a-Ta2O5 (4.7 OH/nm²), bis(ethylcyclopentadienyl)ruthenium adsorbed on a full inhibitor layer of acetylacetone (enol) (bound by Hacac + OH* → C5H7O2* + H2O; 3.1 per nm²), surface cell area 1.27 nm²
functional: ωB97M-V//r²SCAN+rVV10
remark: not checked against measurements; crowded by its periodic images; one patch of a glass that a learned potential made; the slab has a lower form
molecular adsorption energy (negative if bound): -1.08 eV

clean TiSi2(001) with the C54 structure, HfCl4 adsorbed on a full inhibitor layer of ethanol (bound by EtOH → C2H5O* + H*; 5.1 per nm²), less one molecule per cell,, surface cell area 1.57 nm²
functional: optB88-vdW//r²SCAN+rVV10
remark: not checked against measurements; the slab has a lower form
molecular adsorption energy (negative if bound): -0.71 eV

amorphous Al2O3 with 7.2 OH per nm², MoO2Cl2 adsorbed on a full inhibitor layer of benzotriazole (bound by benzotriazole + OH* → C6H4N3* + H2O; 3.6 per nm²), 1.11 nm² cell
functional: r²SCAN+rVV10
remark: not checked against measurements; one patch of a glass that a learned potential made; the slab has a lower form
molecular adsorption energy (negative if bound): -0.50 eV

clean (100) surface of TiN, phenylphosphonic acid adsorbed, surface cell area 1.16 nm²
functional: RPBE//r²SCAN+rVV10
remark: not checked against measurements
molecular adsorption energy (negative if bound): 0.40 eV

a-SiO2 slab with 4.1 OH per nm² following Mo(CO)6 → Mo(CO)5(ads) + CO(g), H2 adsorbed, surface cell area 1.45 nm²
functional: optB88-vdW//r²SCAN+rVV10
remark: not checked against measurements; one patch of a glass that a learned potential made; the slab has a lower form
molecular adsorption energy (negative if bound): -0.10 eV

bare W(110), MoCl5 adsorbed on a full inhibitor layer of 1-hexene (bound by BuCHCH2 → C6H11* + ½ H2; 3.4 per nm²), 1.48 nm² cell
functional: r²SCAN+rVV10
remark: not checked against measurements; it binds more strongly between the inhibitors; the adsorbed precursor is ionized, so this holds only at about one per cell
molecular adsorption energy (negative if bound): -2.31 eV

β-Si3N4(0001) surface terminated with 6.0 Si-H and 6.0 NH groups per nm², aniline adsorbed, surface cell area 1.50 nm²
functional: optB88-vdW//r²SCAN+rVV10
remark: not checked against measurements
molecular adsorption energy (negative if bound): -0.75 eV

Ru(0001) with 1 ML of H in fcc hollow sites, (dimethylamino)trimethylsilane adsorbed, surface cell area 1.01 nm²
functional: RPBE//r²SCAN+rVV10
remark: not checked against measurements
molecular adsorption energy (negative if bound): 0.41 eV

a-HfO2 (6.7 OH/nm²), HfI4 adsorbed on a full inhibitor layer of (dimethylamino)trimethylsilane (bound by SiMe3(NMe2) + H* → SiC3H9* + C2H7N; 2.5 per nm²), less one molecule per cell,, surface cell area 1.19 nm²
functional: r²SCAN+rVV10
remark: not checked against measurements; includes a rearrangement of the surface; it binds more strongly between the inhibitors; one patch of a glass that a learned potential made
molecular adsorption energy (negative if bound): -1.38 eV

clean (111) surface of copper, FC6H4NH2 adsorbed, surface cell area 0.88 nm²
functional: RPBE//r²SCAN+rVV10
remark: not checked against measurements
molecular adsorption energy (negative if bound): 0.42 eV

monoclinic ZrO2(-111), hydroxylated (4.5 bridging OH per nm²), MoCl5 adsorbed on a full inhibitor layer of acetic acid (bound by AcOH + OH* → C2H3O2* + H2O; 4.5 per nm²), less one molecule per cell,, surface cell area 1.33 nm²
functional: rev-vdW-DF2//r²SCAN+rVV10
remark: not checked against measurements
molecular adsorption energy (negative if bound): -0.83 eV

a-TiO2 (4.1 OH/nm²), tetrakis(dimethylamido)hafnium adsorbed on a full inhibitor layer of trimethoxy(propyl)silane (bound by Si(nPr)(OMe)3 + H* → SiC5H13O2* + CH4O; 2.0 per nm²), less one molecule per cell,, surface cell area 1.46 nm²
functional: r²SCAN+rVV10
remark: not checked against measurements; one patch of a glass that a learned potential made
molecular adsorption energy (negative if bound): -0.92 eV

Si0.5Ge0.5(100)-(2×1), with one H on each dimer atom, AsH3 adsorbed, 1.22 nm² cell
functional: optB88-vdW//r²SCAN+rVV10
remark: not checked against measurements; one random arrangement of the alloy
molecular adsorption energy (negative if bound): -0.28 eV

4H-SiC(0001) surface with each outermost Si atom capped by a single H, butanethiol adsorbed, surface cell area 0.98 nm²
functional: ωB97M-V//r²SCAN+rVV10
remark: not checked against measurements; on the hexagonally stacked one of this polytype's two terraces
molecular adsorption energy (negative if bound): -0.46 eV

amorphous RuO2 film on Ru(0001) bearing 3.8 OH/nm² (model of the native oxide on Ru), tricarbonyl(trimethylenemethane)ruthenium adsorbed on a full inhibitor layer of acetic acid (bound by AcOH + OH* → C2H3O2* + H2O; 3.8 per nm²), less one molecule per cell,, surface cell area 1.57 nm²
functional: rev-vdW-DF2//r²SCAN+rVV10
remark: not checked against measurements; its electronic state is in doubt; one patch of a glass that a learned potential made; the reference layer relaxed to a lower form
molecular adsorption energy (negative if bound): -0.61 eV

clean (110) surface of molybdenum, bis(ethylcyclopentadienyl)ruthenium adsorbed on a full inhibitor layer of acetic acid (bound by AcOH → C2H3O* + O* + ½ H2; 3.9 per nm²), less one molecule per cell,, surface cell area 1.54 nm²
functional: rev-vdW-DF2//r²SCAN+rVV10
remark: not checked against measurements
molecular adsorption energy (negative if bound): -1.04 eV

amorphous MoO3 with 4.1 OH per nm² (a model of molybdenum's native oxide), tricarbonyl(cycloheptatriene)molybdenum adsorbed, 1.46 nm² cell
functional: optB88-vdW//r²SCAN+rVV10
remark: not checked against measurements; an electron probably moves on adsorption; one patch of a glass that a learned potential made
molecular adsorption energy (negative if bound): -1.36 eV